Simulation summary

Crystal	Symmetry	System	Functional	Result
Sr<sub>2</sub>Rh<sub>4</sub>IrSn<sub>3</sub>	P-4m2	193Ir nuclear gamma resonance (NGR) spectrum	r2SCAN	isomer shift (IS) at the Ir site relative to Ir metal 0.72 mm/s
TiMoCu	P4/nmm	-	r2SCAN	incompressibility 184 GPa
NaYP2O7 (sodium yttrium pyrophosphate)	P21	-	r2SCAN+SOC	spin splitting of the valence band 0.00 meV; spin splitting of the conduction band 0.00 meV
Rb<sub>3</sub>PaO<sub>4</sub>	P2/c	-	r2SCAN shifted to the HSE06 gap	long-wavelength refractive index 1.78; high-frequency dielectric constant ε<sub>∞</sub> 3.18; refractive index at 589 nm 1.82; birefringence Δn at long wavelengths 0.052; birefringence at 589 nm 0.057; Abbe number 34
Fe<sub>2</sub>VSi	Fm-3m	-	r2SCAN	plasma energy 3.80 eV; root-mean-square Fermi velocity 4.13 ×10⁵ m/s; product of electrical resistivity ρ and carrier mean free path λ 14.6 ×10⁻¹⁶ Ω m²
C22H18CuN10O14S4	P-1	-	r2SCAN+rVV10	average partial charge on copper by Bader partitioning 1.25 e; average partial charge on carbon by Bader partitioning 0.23 e; average partial charge on oxygen by Bader partitioning -0.58 e; average partial charge on nitrogen by Bader partitioning -0.09 e; average partial charge on hydrogen by Bader partitioning 0.09 e; average partial charge on sulfur by Bader partitioning 0.27 e
MgTeO3	Pnma	-	r2SCAN	average volume per atom 12 A^3/atom
YScRh	Pnma	-	r2SCAN	plasma energy 1.94 eV; root-mean-square Fermi velocity 2.10 ×10⁵ m/s; product of electrical resistivity ρ and carrier mean free path λ 29.3 ×10⁻¹⁶ Ω m²; lowest plasma frequency ω<sub>p</sub> 1.61 eV; highest plasma frequency ω<sub>p</sub> in any direction 2.11 eV; product of resistivity and electron mean free path along the most favourable axis 25.0 ×10⁻¹⁶ Ω m²